DFT results

Within rev-vdW-DF2//r²SCAN+rVV10, initially clean Nb(110) after adsorption of 6.5 N atoms per nm² (simulation cell with a 0.92 nm² cross-section parallel to the surface) (remark: a rebuilt layer, which a real surface needn't reach; r2SCAN+rVV10 missed its lab check on level shifts) is found to have an electron work function of 4.38 eV and a Δφ vs. the unmodified surface of -0.34 eV.

Within harmonic transition-state theory on r²SCAN+rVV10//rev-vdW-DF2, H–I bond scission in HI* to give H* and I* on Si-terminated tetragonal WSi$_2$(112) in the presence of 14.5 preadsorbed F per nm² (1.24 nm² of surface per periodic cell) (remark: the same calculation in rev-vdW-DF2 missed its lab check on clean surfaces' barriers; the layer has a lower arrangement that the search missed; the surface itself rearranges; counts from the reactant's rearranged layer; the top may be too high, as its layer is in a higher form than the reactant's; may include a further rebuilding of the surface) is found to have a log10 of the reactive sticking probability at 300 °C, assuming no blocking by the layer of -4.2.

An O atom (bonded to 4 In; 2.84 Å from the defect) at interstitial H (charge +1; as a hydroxyl; nearest metals Zn at 2.4 Å, Ga at 2.5 Å, In at 2.6 Å, In at 2.8 Å and In at 2.9 Å) in a-In–Ga–Zn–O with cation ratio In:Ga:Zn = 4:1:1 was studied in HSE06 on r²SCAN geometries (remark: such values missed their lab check; a learned potential made the glass), where its ¹⁷O QCC (C_Q) equals -1.22 MHz.

Within optB88-vdW//rev-vdW-DF2, the decomposition of surface-bound (CH3)2NNH2 to surface-bound CH3N(CH2)NH2 and H on Rh(111) with 9.9 coadsorbed F atoms per nm² (1.01 nm² cell) (remark: the same calculation in rev-vdW-DF2 missed its lab check on clean surfaces' barriers) is found to have an activation barrier relative to the adsorbed reactant of 0.43 eV and an E$_{TS}$(covered) − E$_{TS}$(clean), both relative to the gas phase of -1.86 eV.

Ba on Hf's site next to W on Hf's site in monoclinic HfO2 (space group P21/c) (charge -2, spin 1, about C1 symmetry, nucleus: O with 1 W at 1.97 Å, 1 Hf at 2.01 Å and 1 Ba at 2.56 Å, 1.97 Å from the atom with the most spin) was studied in DD-PBE0 on HSE06 geometries, where its a$_{iso}$(¹⁷O) equals 0.93 MHz, its electron–nuclear dipolar coupling constant T for ¹⁷O (A∥ = A$_{iso}$ + 2T) equals -2.81 MHz, its ¹⁷O C$_Q$ equals -3.12 MHz and its local spin population from Voronoi analysis equals 0.069 electrons.

The etch step (*Ge)2(*GeH)Ge(OH) + HBr(g) → (*Ge)2GeBr(OH) + *GeH2 (HBr breaking the Ge-Ge dimer bond) on germanium (100)-(2×1) surface whose dimers each carry one OH and one H, with OH always on the same side of the row (the Ge atom with initial neighbours O 1.80 Å, Ge 2.44 Å, Ge 2.45 Å, Ge 2.51 Å, cleaving its 2.51 Å bond, 1.28 nm² slab cell) was studied in r²SCAN+rVV10 (remark: not checked against measurements), where its energy change on forming the product from the separated reactants equals -0.87 eV.

Within HISS, the H-decorated V_O near the interface of SiO$_2$ on the polar faces of 4H-polytype SiC (3.1 Å from interface 1 on the amorphous SiO$_2$ side, Si-face (0001) 4H-SiC/SiO$_2$ interface) (remark: one site in one model; a metastable level in HSE06; the passivant doesn't stay bonded at the defect; the same calculation in HSE06 missed its lab check) is found to have a thermodynamic transition level ε(+3/+2) relative to the 4H-SiC valence band maximum of 0.94 eV.

The band of the twist of CH2 bonded to C and N (the higher in wavenumber of 2 such; one mode per cell) at the reacting site before the step N-Hf(NH2)(NEtMe)2* + NH3 → N-Hf(NH2)2(NEtMe)* + HNEtMe (earlier: Hf(NEtMe)4 binds at N-H and loses NEtMe as HNEtMe, then NH3 replaces the grafted group's NEtMe with NH2, releasing HNEtMe) on NH$_2$/NH-terminated β-Si$_3$N$_4$(0001) (6.0 NH$_2$ nm⁻², 6.0 NH nm⁻²) (cell covering 1.5 square nanometres) was studied in r²SCAN+rVV10, where its fraction of the band's vibrational character from the assigned motion equals 66 %.